formula; case; functional; remark; result
amorphous In-Ga-Zn oxide (In:Ga:Zn = 5:1:3); "Zn atom (bonded to 5 O; 3.35 Å from the defect) at interstitial H (charge -1; as H on metal; nearest metals In at 1.8 Å, In at 2.1 Å, Zn at 2.3 Å, In at 3.2 Å and In at 3.3 Å)"; HSE06 on r2SCAN geometries; "such values missed their lab check; a learned potential made the glass; usually not the lowest form at this charge; includes a lasting rearrangement of the glass"; quadrupole coupling C_Q of ⁶⁷Zn 10.2 MHz
a-InGaZnO4 obtained at a quenching rate of 3 K ps⁻¹; "Zn atom (bonded to 4 O; 3.69 Å from the defect) at interstitial H (charge -1; as a hydroxyl; nearest metals Zn at 2.2 Å, In at 2.6 Å, Ga at 2.6 Å, In at 2.7 Å and In at 2.8 Å)"; HSE06 on r2SCAN geometries; "such values missed their lab check; a learned potential made the glass; metals trap two of the electrons, and in HSE06 such forms are almost never as stable as charge +1; includes a lasting rearrangement of the glass"; quadrupole coupling C_Q of ⁶⁷Zn 14.8 MHz
non-crystalline In–Ga–Zn oxide with [In]:[Ga]:[Zn] = 2:1:3; Zn atom (bonded to 4 O at 1.84 to 2.10 Å), defect-free, melt-quenched sample 2; r2SCAN with semicore states; "such values missed their lab check; a learned potential made the glass"; quadrupole coupling C_Q of ⁶⁷Zn -32.8 MHz
amorphous In-Ga-Zn oxide (In:Ga:Zn = 4:2:3); "Zn atom (bonded to 4 O; to 5 O without the defect; 2.34 Å from the defect) at an O vacancy (charge +2; the missing O was bonded to 1 In, 1 Ga and 2 Zn; nearest metals Zn at 2.3 Å, Zn at 2.3 Å, Ga at 2.9 Å, Ga at 3.2 Å and In at 3.7 Å)"; LAK on r2SCAN geometries; "such values missed their lab check; a learned potential made the glass; includes a lasting rearrangement of the glass"; quadrupole coupling C_Q of ⁶⁷Zn 34.1 MHz
amorphous In-Zn mixed oxide with a molar In-to-Zn ratio of 1:2; "Zn atom (bonded to 4 O; 2.23 Å from the defect) at an O vacancy (charge +2; the missing O was bonded to 1 In and 3 Zn; nearest metals Zn at 2.0 Å, Zn at 2.2 Å, In at 2.4 Å, Zn at 2.7 Å and Zn at 3.3 Å)"; r2SCAN meta-GGA; "such values missed their lab check; a learned potential made the glass; includes a lasting rearrangement of the glass"; "quadrupole coupling C_Q of ⁶⁷Zn 29.9 MHz; field-gradient asymmetry η 0.88"
amorphous Ga-Zn mixed oxide with a molar Ga-to-Zn ratio of 1:5; "Zn atom (bonded to 4 O; 2.96 Å from the defect) at interstitial H (charge -1; as a hydroxyl; nearest metals Zn at 2.5 Å, Zn at 2.6 Å, Zn at 2.7 Å, Zn at 3.0 Å and Zn at 3.0 Å)"; HSE06 on r2SCAN geometries; "such values missed their lab check; a learned potential made the glass; it may ionize in a larger cell; metals trap two of the electrons, and in HSE06 such forms are almost never as stable as charge +1"; quadrupole coupling C_Q of ⁶⁷Zn 28.0 MHz
amorphous In-Ga-Zn oxide (In:Ga:Zn = 2:1:1); "Zn atom (bonded to 3 O; 2.84 Å from the defect) at interstitial H (charge +1; as a hydroxyl; nearest metals In at 2.6 Å, In at 2.7 Å, In at 2.7 Å, Zn at 2.8 Å and Ga at 3.2 Å)"; HSE06 on r2SCAN geometries; "such values missed their lab check; a learned potential made the glass"; quadrupole coupling C_Q of ⁶⁷Zn 61.2 MHz
amorphous In-Ga-Zn oxide (In:Ga:Zn = 1:3:2); "Zn atom (neighbours O at 1.88, 2.02 and 2.27 Å; H at 1.57 Å; nearest metal Zn at 3.11 Å; 1.57 Å from the defect) at an O vacancy holding two H (charge 0; as two H on metals; the missing O was bonded to 1 Ga and 3 Zn; nearest metals Ga at 1.8 Å, Zn at 2.0 Å, Zn at 2.2 Å, Zn at 2.2 Å and Ga at 3.0 Å)"; r2SCAN meta-GGA; "such values missed their lab check; a learned potential made the glass; the sign means little, as η is near 1"; "quadrupole coupling C_Q of ⁶⁷Zn 38.1 MHz; field-gradient asymmetry η 0.90"
non-crystalline In–Ga–Zn oxide with [In]:[Ga]:[Zn] = 1:1:2; "Zn atom (bonded to 4 O; 3.19 Å from the defect) at an O vacancy holding two H (charge +2; as one H on metal and a hydroxyl; the missing O was bonded to 1 In, 1 Ga and 2 Zn; nearest metals In at 2.0 Å, Zn at 2.2 Å, Zn at 2.4 Å, Ga at 2.6 Å and Zn at 3.5 Å)"; r2SCAN meta-GGA; "such values missed their lab check; a learned potential made the glass; includes a lasting rearrangement of the glass"; "quadrupole coupling C_Q of ⁶⁷Zn -15.0 MHz; field-gradient asymmetry η 0.88"
amorphous In-Zn oxide (In:Zn = 1:1); Zn atom (bonded to 4 O at 1.89 to 2.05 Å), defect-free, quenched sample 4; r2SCAN meta-GGA; "such values missed their lab check; a learned potential made the glass"; "quadrupole coupling C_Q of ⁶⁷Zn 27.0 MHz; field-gradient asymmetry η 0.52"
amorphous Ga-Zn oxide (Ga:Zn = 1:2); Zn atom (bonded to 4 O at 1.92 to 2.13 Å), defect-free, quenched sample 1; r2SCAN with semicore states; "such values missed their lab check; a learned potential made the glass"; quadrupole coupling C_Q of ⁶⁷Zn 24.2 MHz
amorphous Ga-Zn mixed oxide with a molar Ga-to-Zn ratio of 1:1; Zn atom (bonded to 4 O at 1.89 to 2.05 Å) (the lower in coupling of 2 such), defect-free, melt-quenched sample 1; r2SCAN with semicore states; "such values missed their lab check; a learned potential made the glass; the sign means little, as η is near 1"; quadrupole coupling C_Q of ⁶⁷Zn -21.6 MHz
amorphous In-Zn oxide (In:Zn = 1:3); "Zn atom (bonded to 4 O; 2.81 Å from the defect) at an O vacancy holding two H (charge +2; as one H on metal and a hydroxyl; the missing O was bonded to 2 In and 2 Zn; nearest metals Zn at 1.8 Å, Zn at 2.3 Å, In at 2.5 Å, In at 2.6 Å and Zn at 2.8 Å)"; LAK on r2SCAN geometries; "such values missed their lab check; a learned potential made the glass"; quadrupole coupling C_Q of ⁶⁷Zn 19.8 MHz
non-crystalline In–Ga–Zn oxide with [In]:[Ga]:[Zn] = 1:1:4; "Zn atom (bonded to 3 O and 1 H; to 4 O without the defect; 1.71 Å from the defect) at an O vacancy holding two H (charge 0; as two H on metals; the missing O was bonded to 1 In and 3 Zn; nearest metals Zn at 1.9 Å, Zn at 2.1 Å, Zn at 2.3 Å, In at 2.6 Å and Zn at 3.1 Å)"; LAK on r2SCAN geometries; "such values missed their lab check; a learned potential made the glass"; quadrupole coupling C_Q of ⁶⁷Zn -11.2 MHz
amorphous In-Zn oxide (In:Zn = 1:5); "Zn atom (bonded to 4 O; 3.68 Å from the defect) at an O vacancy holding two H (charge +2; as one H on metal and a hydroxyl; the missing O was bonded to 1 In and 3 Zn; nearest metals Zn at 1.9 Å, Zn at 2.2 Å, In at 2.3 Å, Zn at 2.8 Å and Zn at 3.1 Å)"; HSE06 on r2SCAN geometries; "such values missed their lab check; a learned potential made the glass"; quadrupole coupling C_Q of ⁶⁷Zn 18.4 MHz
non-crystalline In–Ga–Zn oxide with [In]:[Ga]:[Zn] = 5:1:6; "Zn atom (bonded to 4 O; 3.86 Å from the defect) at an O vacancy (charge +2; the missing O was bonded to 3 In and 1 Zn; nearest metals In at 2.4 Å, In at 2.5 Å, Zn at 2.7 Å, In at 2.9 Å and Zn at 3.1 Å)"; r2SCAN meta-GGA; "such values missed their lab check; a learned potential made the glass"; "quadrupole coupling C_Q of ⁶⁷Zn -12.9 MHz; field-gradient asymmetry η 0.40"
non-crystalline In–Ga–Zn oxide with [In]:[Ga]:[Zn] = 1:3:6; Zn atom (bonded to 5 O at 1.87 to 2.23 Å), defect-free, melt-quenched sample 1; LAK on r2SCAN geometries; "such values missed their lab check; a learned potential made the glass"; quadrupole coupling C_Q of ⁶⁷Zn -22.9 MHz
amorphous In-Ga-Zn oxide (In:Ga:Zn = 1:2:1); "Zn atom (bonded to 4 O; 2.49 Å from the defect) at an O vacancy holding two H (charge +2; as one H on metal and a hydroxyl; the missing O was bonded to 1 In, 2 Ga and 1 Zn; nearest metals Zn at 1.8 Å, In at 2.0 Å, Ga at 2.4 Å, Ga at 2.8 Å and Ga at 3.2 Å)"; HSE06 on r2SCAN geometries; "such values missed their lab check; a learned potential made the glass; includes a lasting rearrangement of the glass"; quadrupole coupling C_Q of ⁶⁷Zn 14.4 MHz
amorphous Ga-Zn mixed oxide with a molar Ga-to-Zn ratio of 2:1; Zn atom (bonded to 4 O at 1.90 to 2.03 Å), defect-free, melt-quenched sample 1; r2SCAN with semicore states; "such values missed their lab check; a learned potential made the glass"; quadrupole coupling C_Q of ⁶⁷Zn 32.8 MHz
non-crystalline In–Ga–Zn oxide with [In]:[Ga]:[Zn] = 2:2:1; Zn atom (bonded to 4 O at 1.86 to 2.19 Å), defect-free, melt-quenched sample 1; LAK on r2SCAN geometries; "such values missed their lab check; a learned potential made the glass"; quadrupole coupling C_Q of ⁶⁷Zn 38.4 MHz
non-crystalline In–Ga–Zn oxide with [In]:[Ga]:[Zn] = 3:1:2; Zn atom (bonded to 4 O at 1.96 to 2.03 Å), defect-free, melt-quenched sample 5; HSE06 on r2SCAN geometries; "such values missed their lab check; a learned potential made the glass"; quadrupole coupling C_Q of ⁶⁷Zn -4.7 MHz